We ran rev-vdW-DF2 on the reaction RhCl(CO)2* → RhCl(CO)* + CO* on Si-terminated MnP-type RhSi(011) (axes b < a < c) precovered with 12.6 H per nm² (in-plane cell area 1.58 nm²) (remark: the barrier may be too high, as the path starts above the reactants' lowest state; the saddle has no imaginary mode on a rigid slab; the layer rearranges into a higher form than its reference, and a lower one may exist) and found that its Rh-C distance in the transition state (breaking bond) is 2.82 Å, its net Bader charge on the adsorbate in the transition state is -1.19 e and its zero-point correction to the forward barrier is -0.02 eV.